Within r2SCAN+rVV10, Tl4Dy3TmS8 (R-3m) is found to have an electrons per atom (filled shells, Tl 6s) of 1.9, a band centre from the valence band top (filled shells, Tl 6s) of -4.63 eV, an electrons per atom (filled shells, Tl 6p) of 0.9, an electrons per atom (filled shells, Dy 5d) of 1.8, an electrons per atom (filled shells, Tm 5d) of 1.8 and an electrons per atom (filled shells, S 3p) of 4.7.

Rb2Hg3ZnF12 (R-3m) was studied in DFT (r2SCAN), where its electrons per atom (filled shells, Rb 4p) equals 6.0, its band centre from the Fermi level (filled shells, Rb 4p) equals -8.55 eV, its electrons per atom (filled shells, Hg 5d) equals 9.7, its band centre from the Fermi level (filled shells, Hg 5d) equals -4.59 eV, its electrons per atom (filled shells, Zn 3d) equals 9.8 and its band centre from the Fermi level (filled shells, Zn 3d) equals -3.93 eV.

Mg<sub>3</sub>Au<sub>2</sub>Ga (No. 123) was studied in DFT (r2SCAN), where its electrons per atom (filled shells, Au 5d) equals 9.8, its band centre from the Fermi level (filled shells, Au 5d) equals -5.15 eV, its electrons per atom (filled shells, Ga 4s) equals 1.6, its band centre from the Fermi level (filled shells, Ga 4s) equals -6.04 eV, its electrons per atom (filled shells, Ga 4p) equals 2.9 and its band centre from the Fermi level (filled shells, Ga 4p) equals -2.99 eV.

Within r2SCAN+U, Li<sub>4</sub>Co<sub>3</sub>Fe(PO<sub>4</sub>)<sub>4</sub> (No. 6) is found to have an electrons per atom (filled shells, O 2p) of 5.1 and a band centre from the valence band top (filled shells, O 2p) of -4.75 eV.

Pd<sub>4</sub>Cu<sub>5</sub>Ge (No. 2) was studied in DFT (r2SCAN), where its electrons per atom (filled shells, Pd 4d) equals 9.4, its band centre from the Fermi level (filled shells, Pd 4d) equals -3.25 eV, its electrons per atom (filled shells, Cu 3d) equals 9.8, its band centre from the Fermi level (filled shells, Cu 3d) equals -2.58 eV, its electrons per atom (filled shells, Ge 4s) equals 1.5 and its band centre from the Fermi level (filled shells, Ge 4s) equals -9.40 eV.

La3PS2 (P-3m1) was studied in r2SCAN+rVV10, where its electrons per atom (filled shells, La 5d) equals 2.0, its electrons per atom (filled shells, La 4f) equals 0.2, its band centre from the Fermi level (filled shells, La 4f) equals -2.46 eV, its electrons per atom (filled shells, P 3p) equals 3.8, its band centre from the Fermi level (filled shells, P 3p) equals -2.58 eV and its electrons per atom (filled shells, S 3p) equals 4.5.

Within r2SCAN+rVV10, C<sub>6</sub>H<sub>7</sub>ClIN (No. 29) is found to have an electrons per atom (filled shells, I 5p) of 4.9, a band centre from the valence band top (filled shells, I 5p) of -1.11 eV, an electrons per atom (filled shells, Cl 3p) of 5.7 and a band centre from the valence band top (filled shells, Cl 3p) of -1.29 eV.

Y<sub>3</sub>Cu<sub>2</sub>Ga<sub>4</sub> (No. 12) was studied in DFT (r2SCAN), where its electrons per atom (filled shells, Y 4d) equals 2.1, its band centre from the Fermi level (filled shells, Y 4d) equals -2.39 eV, its electrons per atom (filled shells, Cu 3d) equals 9.7, its band centre from the Fermi level (filled shells, Cu 3d) equals -3.33 eV, its electrons per atom (filled shells, Ga 4s) equals 1.1 and its band centre from the Fermi level (filled shells, Ga 4s) equals -6.75 eV.

Within r2SCAN+U, Tl<sub>2</sub>ZnMnF<sub>6</sub> (No. 225) is found to have an electrons per atom (filled shells, Mn 3d) of 5.1, a band centre from the valence band top (filled shells, Mn 3d) of -1.91 eV, an electrons per atom (filled shells, F 2p) of 5.7 and a band centre from the valence band top (filled shells, F 2p) of -4.12 eV.

Within r2SCAN+rVV10, Cs<sub>3</sub>NbOS<sub>3</sub> (No. 160) is found to have an electrons per atom (filled shells, Cs 5p) of 6.0, a band centre from the valence band top (filled shells, Cs 5p) of -7.52 eV, an electrons per atom (filled shells, Nb 4d) of 3.5, a band centre from the valence band top (filled shells, Nb 4d) of -2.50 eV, an electrons per atom (filled shells, O 2p) of 4.8 and a band centre from the valence band top (filled shells, O 2p) of -2.82 eV.

La<sub>2</sub>AlGe<sub>3</sub> (No. 44) was studied in DFT (r2SCAN), where its electrons per atom (filled shells, Ge 4s) equals 1.3, its band centre from the Fermi level (filled shells, Ge 4s) equals -9.15 eV, its electrons per atom (filled shells, Ge 4p) equals 2.8 and its band centre from the Fermi level (filled shells, Ge 4p) equals -3.35 eV.

NaTaS6 (Cc) was studied in DFT (r2SCAN), where its electrons per atom (filled shells, Ta 5d) equals 3.7, its electrons per atom (filled shells, S 3p) equals 4.3 and its band centre from the valence band top (filled shells, S 3p) equals -3.44 eV.

Within r2SCAN+rVV10, Ca<sub>3</sub>Br<sub>5</sub>Cl (No. 65) is found to have an electrons per atom (filled shells, Br 4p) of 5.8, a band centre from the valence band top (filled shells, Br 4p) of -1.33 eV, an electrons per atom (filled shells, Cl 3p) of 5.8 and a band centre from the valence band top (filled shells, Cl 3p) of -2.07 eV.

La<sub>5</sub>Ni<sub>2</sub>Cu (No. 140) was studied in DFT (r2SCAN), where its electrons per atom (filled shells, La 5d) equals 2.4, its band centre from the Fermi level (filled shells, La 5d) equals -1.53 eV, its electrons per atom (filled shells, La 4f) equals 0.2, its band centre from the Fermi level (filled shells, La 4f) equals -1.28 eV, its electrons per atom (filled shells, Ni 3d) equals 8.8 and its band centre from the Fermi level (filled shells, Ni 3d) equals -1.96 eV.

CsSnTaS<sub>5</sub> (No. 2) was studied in r2SCAN+rVV10, where its electrons per atom (filled shells, Cs 5p) equals 6.0, its band centre from the valence band top (filled shells, Cs 5p) equals -7.33 eV, its electrons per atom (filled shells, Sn 5s) equals 1.2, its band centre from the valence band top (filled shells, Sn 5s) equals -7.92 eV, its electrons per atom (filled shells, Sn 5p) equals 2.0 and its electrons per atom (filled shells, Ta 5d) equals 3.5.

Within r2SCAN+rVV10, KAuI<sub>3</sub> (No. 14) is found to have an electrons per atom (filled shells, K 3p) of 6.0, a band centre from the valence band top (filled shells, K 3p) of -13.29 eV, an electrons per atom (filled shells, Au 5d) of 9.5, a band centre from the valence band top (filled shells, Au 5d) of -3.54 eV, an electrons per atom (filled shells, I 5p) of 5.4 and a band centre from the valence band top (filled shells, I 5p) of -1.87 eV.